Calculated properties

DFT (PBEsol) predicts that In substituting for Hg in MnHgTe2 (R-3m) (1 in 7) has an energy of substitution of -0.11 eV.
DFT (r2SCAN) gives Zn substituting for Ga in Pt4GaSi (P4/mmm) (1 of 4 replaced) an energy of substitution of 0.60 eV.
DFT (PBEsol) predicts that Pt substituting for Cu in Heusler TiCu2Al (1 of 16 replaced) (remark: doubtful) has an energy of substitution of -1.59 eV.
DFT (LDA) gives Na substituting for Al in AlSb (F-43m) (1 in 16) an energy of substitution of 1.70 eV.
PET-MAD-S 1.6 (machine-learned potential) predicts that Sn substituting for In in Ag4InBi (F-43m) (1 of 4 replaced) has an energy of substitution of 0.24 eV.
SevenNet-0 (machine-learned potential) predicts that Cu substituting for Zn in BaIrZnIn (R3m) (1 of 8 replaced) has an energy of substitution of 0.41 eV.
DFT (PBEsol) gives In substituting for Pd in SrRhPdP2 (I-4m2) (1 of 5 replaced) an energy of substitution of 1.93 eV.
DFT (PBEsol) predicts that Br substituting for Se (5-fold site) in SrYAgSe3 (Cmcm) (1 of 18 replaced) has an energy of substitution of 0.57 eV.